DFT results

According to hybrid DFT (HSE06), Ta4ZnAlN2 (P-6m2) has a volume of 13.7 Å³ per atom.
According to DFT (r2SCAN), BeZn3S3Se (R3m) (remark: without LO-TO splitting) has a highest optical phonon frequency at Γ of 590 cm⁻¹.
According to PBEsol+SOC, HfZr2Co6Sn3 (Immm) has a total magnetic moment per atom of 0.50 μB/atom.
According to DFT (r2SCAN), Al4C4Si (#186) (biaxial ε_∥ = -1.5%, (0001) plane) has a strain energy per atom of 7.974 meV per atom and a mean in-plane stress (negative in compression) of -7.842 GPa.